Q: What does WC give for CaAuCuGe2 (I-4m2, no. 119)?
A: The calculated E_gap is 0.0 eV.

Q: What does mBEEF give for HfGeO4 (I-4m2)?
A: The calculated E_gap is 3.7 eV.

Q: What does HSE06 hybrid DFT give for Au2AgCoIn2 (P-4m2, no. 115) (remark: not the ground state)?
A: The calculated E_gap is 0.0 eV.

Task: estimate the GLLB-SC result for Na2TeO4 (I-42m).
Answer: calculated E_gap 6.2 eV

Task: estimate the HSE12s result for A15 Ta3Au (+1% uniaxial strain along [001]).
Answer: calculated E_gap 0.0 eV
In the lab, unstrained Ta3Au (A15, Pm-3n) shows a band gap of 0 eV (a metal, no gap).

Q: What does vdW-DF3-opt2 give for ordered In0.5Ga0.5S0.5Te0.5 (P-3m1, no. 164)?
A: The calculated E_gap is 0.0 eV.

Q: What does HSE06+D3 give for Hg2Te2Se3S (Cm)?
A: The calculated E_gap is 1.1 eV.

Task: estimate the HSE06 hybrid DFT result for SnTiS2Se2 (P3m1, no. 156) (at 4 GPa).
Answer: calculated E_gap 0.5 eV

Task: estimate the GGA-PBEsol result for AlAgCu4 (F-43m, no. 216).
Answer: calculated E_gap 0.0 eV

Q: What does HSE06 hybrid DFT give for InAl2NP2 (P3m1, no. 156) (at 8 GPa)?
A: The calculated E_gap is 1.1 eV.

Task: estimate the GGA-PBEsol result for germanium-III (-1.5% biaxial strain in the (001) plane).
Answer: calculated E_gap 0.5 eV

Task: estimate the PBEsol+DMFT result for LaRh2AsP (I4mm, no. 107).
Answer: calculated E_gap 0.0 eV

Task: estimate the HSE06 hybrid DFT result for ordered Mg0.5Cd0.5SiP2 (I-4, no. 82).
Answer: calculated E_gap 2.1 eV

Task: estimate the HSE06 hybrid DFT result for Sc2SbTe (R-3m, no. 166) (on the lattice of Sc2SbSe).
Answer: calculated E_gap 0.0 eV

Q: What does r2SCAN meta-GGA give for NaAgAl2S4 (I-4) (-2% biaxial strain in the (001) plane)?
A: The calculated E_gap is 3.0 eV.

Task: estimate the HSE06 hybrid DFT result for La2Rh4ZnIn5 (Cmmm, no. 65).
Answer: calculated E_gap 0.0 eV